[r²SCAN+rVV10] ordered Sn0.25Ge0.75 (R-3), (10-10) surface plane, 9.0 Å thin film: work function = 4.5 eV
[DFT-PBEsol] IrRu (P-6m2), (11-20) surface plane, 6.8 Å thin film: work function = 4.7 eV
[DFT (LDA)] TaSiTe (P4/nmm), two-dimensional crystal, 1 ML: work function = 4.5 eV
[MGGAC] Ti2IrSi2 (C2/m), (010) surface, 7.7 Å film: work function = 4.7 eV
[DFT-r2SCAN] SnZnYb (P63mc), (10-10) surface plane, 11.9 Å thin film: work function = 4.5 eV
[DFT-HSE06] RuCrNbTa (P4mm), (110) surface plane, 8.7 Å thin film (remark: doubtful: the cells may be in different spin or electronic states, so their differences needn't come from the stated change): work function = 4.6 eV
[HISS] Mg4AgCu (I422), (100) surface, 13.0 Å film: work function = 3.5 eV
[r²SCAN+SOC] Zn4AgAu2 (R-3m), (0001) surface plane, 13.8 Å thin film (remark: doubtful): work function = 4.2 eV
[DFT-r2SCAN] Sc3RuPt2 (P4/mmm), (110) surface, 7.0 Å film: work function = 4.0 eV
[DFT-HSE06] NiSbAs (Pmn21), (100) surface plane, 9.3 Å thin film: work function = 4.8 eV
[HSE12+SOC] VIr5 (Cmmm), (100) surface, 3.8 Å film: work function = 5.3 eV
[DFT-r2SCAN] LaYGa2 (P4/mmm), (110) surface, 10.2 Å film: work function = 3.1 eV
[rev-vdW-DF2] Y3Sb2Te, (10-10)-oriented film, thickness ≈ 11 Å, indexed as {211} in the underlying cubic cell, Sc substituted for the outermost Y: work function = 4.0 eV
[MGGAC] AlCu2Ba, (11-20)-oriented film, slab thickness of about 13 Å, indexed in the ordered cell, Ba atoms nearest the surface replaced with La: work function = 3.9 eV
[DFT-PBEsol] PdCa3 (Pnma), (010) surface plane, 9.6 Å thin film: work function = 2.7 eV
[DFT-PBEsol] AgCeGe (P63mc), (11-20) surface plane, 6.7 Å thin film: work function = 3.7 eV
[DFT (LDA)] NbTi, (110)-oriented film, ca. 14 Å thick, outermost niobium exchanged for iron: work function = 3.6 eV
[r²SCAN+SOC] AgBrCl, neutral vacant bromine site (VBr) in a sheet, periodic cell with 36 atoms: work function = 6.8 eV
[DFT-r2SCAN] NiY3 (Pnma), (001) surface plane, 9.4 Å thin film: work function = 3.4 eV
[DFT-PBEsol] MnAu8Cu2, (110) film, about 8 Å thick (on the ordered crystal's own axes), with Ag for the outermost Au: work function = 4.6 eV
[r²SCAN+D3(BJ)] NbScB3 (Cmcm), (001) surface plane, 6.2 Å thin film: work function = 3.7 eV
[DFT-PBEsol] Al3CuPd4 (P4/mmm), (110) surface plane, 6.4 Å thin film: work function = 4.8 eV
[HISS] Co4ZnGa3 (P4/mmm), (110) surface, 8.0 Å film (remark: doubtful): work function = 4.4 eV
[DFT-r2SCAN] ZnCa3 (Pnma), (010) surface plane, 14.9 Å thin film: work function = 2.6 eV
[DFT-HSE06] AlZnCa (Imm2), (100) surface plane, 9.0 Å thin film: work function = 3.7 eV
[DFT-r2SCAN] WV2Si6 (C222), (001) surface plane, 12.7 Å thin film: work function = 4.1 eV
[r²SCAN+rVV10] Al2Nb3ZrC2 (P3m1), (11-20) surface plane, 7.8 Å thin film: work function = 3.4 eV
[DFT (LDA)] Zn2NiSc3 (Cmmm), (100) surface plane, 11.6 Å thin film: work function = 3.7 eV
[r²SCAN+SOC] CuAgLa2 (Pmn21), (100) surface plane, 4.7 Å thin film: work function = 2.9 eV
[DFT-r2SCAN] Fe3AlGe (R-3m), (10-11) surface, 12.6 Å film (remark: doubtful): work function = 4.5 eV
[DFT-PBEsol] Nb3B4 (Immm), (100) surface plane, 6.3 Å thin film: work function = 4.2 eV [observed: Nb3B4 (Immm): work function = 3.89 eV (298 K)]
[SCAN+rVV10] ZnAuYLa (P4mm), (110) surface plane, 10.2 Å thin film: work function = 3.3 eV